First-principles data

crystal; space group; case; functional; computed Eg [eV]
Ni2ZrP2; No. 139; +1% biaxial strain in the (100) plane, other dimensions held; PBEsol; 0.00
CdI2-type silicon disulfide; No. 164; -; DSH; 2.66